Calculated properties

crystal  symmetry  case  theory  remark  result
ordered ZnSe0.25S0.75  No. 215  bismuth on the sulfur site, atomically ordered alloy  HSE06 hybrid DFT  not checked against measurements  zero-phonon energy for hole capture at a centre of charge -1 1.63 eV; Franck-Condon shift d_FC for capture of a hole by a center of charge -1 0.43 eV; mean phonon energy ħω for hole capture at q = -1 25 meV; Huang–Rhys factor S (lower bound, hole capture, q = -1) 17.6; classical nonradiative hole-trapping barrier (defect charge -1 before capture) 0.82 eV; peak photon energy emitted if hole capture by the -1 charge state is radiative 1.19 eV
elementary step HCOOH* ⟶ CHOH* + O* on a Ru(10-15) surface precovered with 4-isopropyltoluene at 0.6 nm⁻²  -  1.69 nm² cell, cymene: p-cymene  harmonic transition-state theory on rev-vdW-DF2  this method missed its lab check on clean surfaces' barriers; an adsorbed state may be short-lived; the barrier may be far too high, as the path may not begin at the reactant's lowest pose; the search may have missed a lower arrangement of the layer  log10 of the rate constant of the forward reaction in s⁻¹ at 200 °C 3.9; log10 of the rate constant of the forward reaction in s⁻¹ at 300 °C 5.5; log10 of the rate constant of the forward reaction in s⁻¹ at 400 °C 6.6
Zn replacing Hf near the interface of an amorphous HfO2 layer on amorphous InGa3Zn2O8  -  0.9 Å from interface 2 in a-HfO2, coordinated by 6 O  HISS  one site in one model; includes a wider rearrangement of the stack; involves a charge at which the stack's own anions bond to each other; not converged with the cell's size; the same calculation in HSE06 missed its lab check  effective U for charge state +1 -0.92 eV; effective U for charge state 0 1.97 eV
Mn_Co substitutional defect at the Σ9 (221)/[1-10] symmetric tilt GB in fluorite CoSi2  -  2.36 at/nm² of solute  r2SCAN + Landauer transport  this method missed its lab check on pure metals' clean boundaries; a lower, rearranged form isn't counted; what a magnetic solute adds depends strongly on the functional; the functionals differ on the solute's moment; may not be converged  ΔRA relative to the clean boundary -0.23 fΩ m²; resistance-area product 1.75 fΩ m²; average reflection probability R 58.7 %; Landauer G/A 0.3356 ×10¹⁵ S/m²
α-cristobalite SiO2(101) with 4.9 single silanols per nm²  -  band of the symmetric Hf-N stretch of N bonded to two C and Hf (mixed with the rock of CH3 bonded to N; symmetric N-C stretch of CH3 bonded to N; one mode per cell) at the reacting site after the step Mg-O-H* + Hf(NMe2)4 → Mg-O-Hf(NMe2)3* + HNMe2 (earlier: MgCp2 binds at O-H and loses Cp as CpH, then H2O replaces the grafted group's Cp with OH, releasing CpH), 1.6 nm² cell  rev-vdW-DF2  the product may have lower forms  mean bond distance of the stretching bonds 2.047 Å
amorphous In-Ga oxide (In:Ga = 3:1)  -  O atom (bonded to 3 In; 3.09 Å from the defect) at an O vacancy holding two H (charge +2; as one H on metal and a hydroxyl; the missing O was bonded to 4 In; nearest metals In at 2.2 Å, In at 2.2 Å, In at 2.2 Å, In at 2.7 Å and In at 3.8 Å)  HSE06 on r2SCAN geometries  such values missed their lab check; a learned potential made the glass  nuclear quadrupole coupling constant C_Q of ¹⁷O 4.50 MHz
NbN  P-6m2  Sn on Nb's site  RPBE on r2SCAN geometries  not checked against measurements  solution energy of Sn relative to bulk Sn and bulk Nb 4.90 eV
SiCl4(ads) → SiCl3(ads) + Cl(ads) on Mo3Si(110) (Si termination, O precoverage 16.3 nm⁻²)  -  1.35 nm² surface supercell  rev-vdW-DF2  the barrier may be too high, as the path starts above the reactants' lowest state; the surface itself rearranges; counts from the reactant's rearranged layer; the top may be too high, as its layer is in a higher form than the reactant's; the search may have missed a lower arrangement of the layer; may include a further rebuilding of the surface; the barrier may be too low, as DFT didn't follow the whole path; a lower path may have been missed  transition-state Si–Cl bond length for the bond being broken 2.88 Å; abs(ν_imag) at the TS, rigid slab 26 cm-1; net charge on the adsorbate at the saddle point (Bader partitioning) -0.37 e; ΔE_ZPE‡ for the forward reaction -0.03 eV
As2Se3  C2/m  K on As's site, on the 4i site with 3 Se neighbours at a mean 2.47 Å  r2SCAN+rVV10 with HSE06 band edges  this method missed its lab check  charge-state transition level (0/2−) referenced to the VBM 0.24 eV; charge-state transition level (0/2−) under the CBM 0.82 eV
TS of the gas-phase protonolysis WOF4 + HN(CH3)2 → WO(N(CH3)2)F3 + HF  -  singlet-state reaction  ωB97X-D3(BJ)  -  imaginary frequency magnitude 62 cm-1; net charge of the first reactant fragment from Hirshfeld population analysis -0.16 e
zinc-blende GaP  F-43m  interstitial H, charge -1  PBEsol (partly with r2SCAN force constants) + T-matrix  not checked against measurements; the defect's scattering is probably a little low; a charged defect's resonance can depend on the cell's size  f_res,min from the phonon scattering phase shifts, sharp or broad resonance 1.6 THz
reaction cyclo[CH2CH2CHCHCHCHCHCH]* → cyclo[CH2CHCHCHCHCHCHCH]* + H* on Al/Cu-terminated η2-CuAl(001) (axes b < c < a)  -  -  optB88-vdW//rev-vdW-DF2  not checked against measurements  reaction energy for separately adsorbed reactants and products 0.33 eV
the reaction SiH4* → SiH3* + H* on Si-terminated IrSi(011) (axes b < a < c) precovered with 7.6 Si per nm²  -  1.57 nm² cell  RPBE//rev-vdW-DF2  not checked against measurements  reaction energy for separately adsorbed reactants and products -0.95 eV
amorphous gallium-zinc oxide (2:1 Ga:Zn)  -  11 non-hydroxyl O atoms (those within 4 Å of the defect) at interstitial H (charge -1; as a hydroxyl; nearest metals Ga at 2.4 Å, Zn at 2.5 Å, Ga at 2.7 Å, Zn at 2.8 Å and Ga at 2.9 Å)  r2SCAN meta-GGA  not checked against measurements; a learned potential made the glass; metals trap two of the electrons; includes a lasting rearrangement of the glass; without the cell's charged background, about 0.2 eV higher per unit of positive charge  mean initial-state chemical shift in O 1s binding energy with respect to the same sites in the defect-free host -0.10 eV
a-In–Ga–Zn–O with cation ratio In:Ga:Zn = 1:3:2  -  O atom (bonded to 2 Ga and 1 Zn; 2.61 Å from the defect) at interstitial H (charge -1; as H on metal; nearest metals Ga at 1.8 Å, In at 2.1 Å, Ga at 2.5 Å, Zn at 2.6 Å and Ga at 2.6 Å)  HSE06 on r2SCAN geometries  such values missed their lab check; a learned potential made the glass; usually not the lowest form at this charge  nuclear quadrupole coupling constant C_Q of ¹⁷O 6.07 MHz
ZrB2  P6/mmm  Re on Zr's site  PBEsol on r2SCAN geometries  not checked against measurements; may not be converged with the cell's size  solution energy of Re relative to bulk Re and bulk Zr 3.91 eV
monoclinic HfO2  No. 14  silicon on the hafnium site next to niobium on the hafnium site, spin state with total moment 2 μB for defect charge -1 and 1 μB for defect charge -2, metastable form of the defect at charge -1  HISS  may be a broken-symmetry spin state  generalised configuration coordinate offset ΔQ between the -1 and -2 charge states 1.44 amu^½ Å; largest single-atom relaxation between charge states -1 and -2 0.13 Å
reactant complex of the gas-phase ligand exchange SiH(CH3)2(N(CH3)2) + Al(CH3)3 → Si(CH3)3(N(CH3)2) + AlH(CH3)2  -  S = 0  r2SCAN-D4//ωB97X-D3(BJ)  not checked against measurements  enthalpy change from the free reactants at 298 K -97.6 kJ mol⁻¹
intermetallic TaIr  No. 51  -  DFT (PBEsol)  not checked against measurements; the lattice has imaginary phonons at 295 K in one or more functionals  resistivity–mean free path product for transport along a, constant-λ approximation 11.1 ×10⁻¹⁶ Ω m²; ρ₀λ product along b (constant mean free path approximation) 6.53 ×10⁻¹⁶ Ω m²; product of bulk resistivity and electron mean free path for current along c, with constant mean free path 9.54 ×10⁻¹⁶ Ω m²; (ρ₀λ)_avg, average over transport directions, constant mean free path 8.63 ×10⁻¹⁶ Ω m²
Si(100)(2×1)-H, one H atop each dimer atom  -  etch step Cl(g) → Cl (on its neighbour Si), with the surface's Si-Si parted (the first reaction of Cl• near the Si-Si back bond of (*Si)2(*SiH)SiCl), surface unit cell of 1.18 nm²  RPBE//r2SCAN+rVV10  not checked against measurements; the path was followed in a higher electronic state; without the halogen atom's spin-orbit coupling  energy of reaction, separated reactants to product -1.20 eV
pre-reaction complex of the gas-phase protolysis AlH(CH3)2 + PH3 → Al(CH3)2(PH2) + H2  -  S = 0  r2SCAN-D4//ωB97X-D3(BJ)  not checked against measurements  enthalpy change from the free reactants at 298 K -51.0 kJ mol⁻¹
S diffusion along the Σ7(321)[-111] STGB in fcc Cu  -  -  r2SCAN meta-GGA  this method missed its lab check  E_m of the S–vacancy complex on Cu sites, ∥ [-111] 0.94 eV; E_m of the S–vacancy complex on Cu sites, ∥ [1-45] 0.94 eV
zircon (ZrSiO4)  -  fluorine on the oxygen site next to fluorine on the oxygen site, charge +1, spin 1/2, about C2 symmetry, nucleus: Zr with 6 O at 2.14 to 2.33 Å and 2 F at 2.32 Å, with the most spin  PBEsol on HSE06 geometries  this charge is never the stable one  Voronoi spin population of the atom 0.595 electrons
gaseous Sb(CF3)3  -  name: tris(trifluoromethyl)antimony  binary-encounter-Bethe (BEB) theory on G0W0 levels//ωB97X-D3(BJ)  not checked against measurements  total electron ionization cross section at 12 eV 0.0968 Å²; total electron ionization cross section at 15 eV 0.686 Å²; total electron ionization cross section at 20 eV 2.82 Å²; total electron ionization cross section at 30 eV 8.35 Å²; total electron ionization cross section at 50 eV 14.5 Å²; total electron ionization cross section at 70 eV 17.1 Å²